Within DFT (r2SCAN), tetragonal Si3W5 in I4/mcm (W5Si3-type, (110)[1-11] shear, other stress components relaxed) is found to have a modulus of rigidity at low strain of 144 GPa.